DFT results

Within optB88-vdW//rev-vdW-DF2, N₂ adsorbed on the Al/Sc termination of Al₃Sc(111) (remark: the same calculation in rev-vdW-DF2 missed its lab check) is found to have an adsorption energy, with more negative values meaning stronger binding of -1.06 eV and a formation energy relative to NH₃(g) and H₂(g) of 0.49 eV. the NH₂/GaAs(110) adsorption system with a bare substrate (non-dissociative adsorption, θ = 0.74 nm⁻²) was studied in r²SCAN+rVV10, where its shortest bond length between an N atom of the adsorbate and an Ga atom of the surface equals 1.84 Å and its largest Δr(N–H) upon adsorption equals -0.015 Å. A C atom (bonded to 1 O at 1.47 Å and 3 Si at 1.88 to 1.93 Å; 0.6 Å into the 4H-SiC from the interface) in a stack of SiO₂/4H-SiC(112̄0) interface was studied in HSE06 ΔSCF (remark: atoms' shifts narrowly missed their lab check; one small model of the interface), where its C 1s chemical shift from the average binding energy in the bulk-like region of the 4H-SiC equals 1.65 eV. Within r²SCAN, an O vacancy with 2 La in place of 2 Hf beside it near the interface of amorphous HfO2 on amorphous In2O3 (0.0 Å into the amorphous HfO2 from interface 1) (remark: one site in one model; the defect moves or rebonds away from this site; the same calculation in HSE06 missed its lab check) is found to have a +2/0 CTL referenced to the VBM of amorphous In₂O₃ of 0.38 eV. CO on Mo(321) with 10.8 preadsorbed N atoms per nm² (cell cross-section 1.11 nm^2) was studied in r²SCAN+rVV10//rev-vdW-DF2 (remark: the same calculation in rev-vdW-DF2 missed its lab check on clean surfaces; the surface itself rearranges; the layer rearranges into a lower form than its reference; the search may have missed a lower arrangement of the layer), where its adsorption energy, with more negative values meaning stronger binding equals -1.77 eV and its change in adsorbate binding energy from the clean surface (positive = weakened, negative = strengthened) equals 0.65 eV. S on Si's site in zinc-blende SiGe (F-43m) (an ordered alloy, net spin 0 μB at charge +2 and 1 μB at charge +1) was studied in r²SCAN, where its mass-weighted atomic displacement between the relaxed +2 and +1 charge states equals 0.60 amu^½ Å and its maximum atomic displacement between charge states +2 and +1 equals 0.02 Å. Within LAK on r²SCAN geometries, a Zn atom (bonded to 5 O; 3.58 Å from the defect) at an O vacancy (charge 0; the missing O was bonded to 3 In and 2 Zn; nearest metals In at 1.5 Å, Zn at 2.2 Å, Zn at 2.3 Å, In at 2.6 Å and In at 2.6 Å) in amorphous In-Zn-O with In:Zn = 1:5 (remark: such values missed their lab check; a learned potential made the glass) is found to have a zinc-67 quadrupolar coupling C_Q of 15.3 MHz. aqueous-phase scission of the silicon–oxygen bond in Si(OH)₃-OSi(OH)₃ (a molecular model for SiO₂) by HF (1 M etchant, 3 more waters treated explicitly, associative channel) was studied in ωB97M-V/SMD//B3LYP-D4 (remark: this method missed its lab check), where its Eel(reactant complex) − Eel(separated reactants) equals -57.0 kJ/mol, its relative electronic energy of TS1 (Si–F bond forming, separated reactants = 0) equals -16.6 kJ/mol, its first-intermediate (adduct) electronic energy relative to the free reactants equals -46.9 kJ/mol, its second-step (H transfer) transition-state electronic energy relative to the reactants at infinite separation equals -35.1 kJ/mol, its INT2 (adduct) electronic energy relative to infinitely separated reactants equals -39.8 kJ/mol and its electronic energy of the silicon–oxygen bond cleavage transition state (TS3) referenced to the infinitely separated reactants equals -35.1 kJ/mol. Within r²SCAN ΔSCF on r²SCAN+rVV10 geometries, an Al atom (bonded to 3 N, and to O of the surface) of intact adsorbed Al(NMe2)3 on Ru(0001)-(2×2) with 0.25 ML of O in hcp sites (adsorbate coverage of 0.99 per nm²) (remark: not checked against measurements) is found to have a core-level Al 2p3/2 binding-energy shift (relative to Al bonded to 3 N in gaseous Al(NMe2)3, after adding the adsorbate-free surface's work function) of -0.45 eV, an initial-state part of the Al 2p3/2 shift (relative to Al bonded to 3 N in gaseous Al(NMe2)3, after adding the adsorbate-free surface's work function) of 1.45 eV and a final-state (screening) part of the Al 2p3/2 shift (relative to Al bonded to 3 N in gaseous Al(NMe2)3, after adding the adsorbate-free surface's work function) of -1.90 eV. An ordered monolayer of the thiol C6HF5S (R-SH → RS* + ½ H2, R = pentafluorophenyl) on Au(111) (clean surface) was studied in optB88-vdW on rev-vdW-DF2 geometries (remark: not checked against measurements; without the metal adatoms that real thiolates bind; without the herringbone reconstruction; a small difference, which magnifies errors), where its ΔE_rxn per additional molecule for a coverage change from 2.75 to 3.43 nm⁻² (exothermic if negative) equals -1.3 eV and its ΔE_rxn per additional molecule for a coverage change from 3.43 to 3.92 nm⁻² (exothermic if negative) equals 0.5 eV. CF₂ on clean Ge(100)-p(2×2) with buckled dimers (non-dissociative adsorption, θ = 0.78 nm⁻²) was studied in r²SCAN+rVV10, where its net charge of the adsorbed species by Bader partitioning equals -0.63 e and its change in vacuum level on adsorption equals 0.22 eV. surface-bound Ti(C₂H₅)F₃ on aluminum-terminated Al₃Ti(110) was studied in rev-vdW-DF2 (remark: this method missed its lab check), where its E_form using solid Ti and CH₄, HF and H₂ gases as references equals -5.10 eV. Within PBEsol, oxygen atoms randomly occupying carbon lattice sites in cubic titanium carbide TiC (Fm3̄m) (defect-to-lattice-site ratio 12.0:100, corresponding to 24% of the carbon positions) is found to have a d_min(O–O) of 2.86 Å, a shortest O–C distance of 2.94 Å, a shortest O–Ti distance of 2.06 Å, a d_min(C–C) of 2.98 Å, a shortest C–Ti distance of 1.99 Å and a d_min(Ti–Ti) of 2.86 Å. An In atom (bonded to 6 O at 2.05 to 2.25 Å) in amorphous InGaZnO4 (cooled at 3 K/ps) (defect-free, quenched sample 4) was studied in HSE06 on r²SCAN geometries (remark: such values missed their lab check, which had only other elements; a learned potential made the glass), where its C_Q(¹¹⁵In) equals 173 MHz. Within LDA, Pca2_1 HfO₂:(Y,Sc) with 6.25% Y and 6.25% Sc on the cation sublattice and 3.12% charge-compensating V_O on the O sublattice (zero external stress, random alloy modelled by one Hf₂₈Y₂Sc₂O₆₂ SQS) (remark: not checked against measurements) is found to have a tr(ε∞)/3 of 5.04. Within HSE06, a Ge atom (bonded to 1 O at 1.75 Å and 3 Ge at 2.44 to 2.48 Å; 0.7 Å into the Ge from the interface) in a stack of Al₂O₃ on (001)-oriented Ge (remark: one small model of the interface) is found to have a ground-state IAO charge of Ge of 0.53 e. Within LAK ΔSCF on r²SCAN geometries, an In atom (neighbours O at 2.06, 2.14, 2.22 and 2.28 Å; H at 1.77 Å; nearest metal Zn at 3.04 Å; 1.77 Å from the defect) at an O vacancy holding two H (charge 0; as two H on metals; the missing O was bonded to 3 In and 1 Zn; nearest metals In at 2.1 Å, Zn at 2.1 Å, In at 2.2 Å, In at 2.6 Å and Zn at 2.9 Å) in amorphous In-Zn oxide (In:Zn = 1:3) (remark: not checked against measurements; a learned potential made the glass) is found to have a ΔBE(In 3d) relative to the In mean in the defect-free film of 0.12 eV. A free-standing 0.67 nm thick (111) film of Ir (Fm-3m) (3 atomic layers, with 7.8 Cl atoms/nm² adsorbed in an ordered layer on the top face) was studied in PBEsol on rescaled r²SCAN geometries (remark: this method missed its lab check on elements' work functions), where its (Φ_top + Φ_bottom)/2 equals 5.51 eV. Within r²SCAN+rVV10, a tetragonal P4mm PbTiO₃(001) ferroelectric capacitor with Pt(001) electrodes under short-circuit boundary conditions (17 cation planes thick, ending in PbO, fcc Pt strained to fit the film, abrupt single-domain model, with Sr in place of all the outermost cations at its top interface, polarized away from the top interface, planes counted from the interface that the polarization points away from) (remark: not checked against measurements) is found to have a layer-resolved out-of-plane cation–anion polar shift (cation layer 1) of 0.64 Å, a layer-resolved out-of-plane cation–anion polar shift (cation layer 2) of 0.35 Å, a layer-resolved out-of-plane cation–anion polar shift (cation layer 3) of 0.40 Å, a layer-resolved out-of-plane cation–anion polar shift (cation layer 4) of 0.31 Å, a layer-resolved out-of-plane cation–anion polar shift (cation layer 5) of 0.41 Å and a layer-resolved out-of-plane cation–anion polar shift (cation layer 6) of 0.31 Å. Within rev-vdW-DF2, Te substituting for S in free-standing monolayer 1T-HfS₂ (remark: one charge is never the lowest in HSE06 (negative U); such values missed their lab check) is found to have a (+/2+) thermodynamic transition level above the valence band edge of -0.54 eV, a (+/2+) thermodynamic transition level below the conduction band edge of 1.76 eV and a (+2/+1) charge transition level relative to the vacuum level of -7.06 eV. The reaction SiMe3(NMe2) → SiMe3* + NMe2* (SiMe3(NMe2) = (dimethylamino)trimethylsilane) on bare NiSi(010) surface, indexed in Pnma with b as the shortest axis (simulation cell cross-section 1.13 nm²) was studied in RPBE//r²SCAN+rVV10 (remark: not checked against measurements; the slab has a lower form), where its energy change of reaction from isolated reactants to adsorbed products equals 0.53 eV. Within r²SCAN, copper diffusing by the vacancy mechanism in hexagonal molybdenum carbide MoC (P6̄m2) (replacing carbon, with a carbon-site vacancy as its partner) (remark: not checked against measurements) is found to have an Eb(solute–vacancy), with Eb > 0 for attraction of 0.30 eV. free-standing defect-free H-phase WSe₂ monolayer with one Al adatom, at 4% biaxial tensile strain was studied in rev-vdW-DF2 on r²SCAN+rVV10 geometries (remark: not checked against measurements), where its through-plane migration barrier across the sheet from the landing site equals 1.70 eV and its through-sheet diffusion barrier from the deepest site equals 1.40 eV. 2H-MoTe₂ (P63/mmc) containing 1.6×10²¹ cm⁻³ substitutional Ta_Mo defects (12.5% of Mo sites) (periodically doped bulk layered solid, neutral dopants, cell held at the pristine r2SCAN+rVV10 size and shape, no spin-orbit interaction) was studied in HSE06 on r²SCAN+rVV10 geometries (remark: not checked against measurements), where its net magnetic moment per dopant equals 0.33 μ_B, its atom-resolved magnetic moment M(Ta) equals 0.04 μ_B and its local magnetic moment on the neighbors of Ta equals 0.00 μ_B.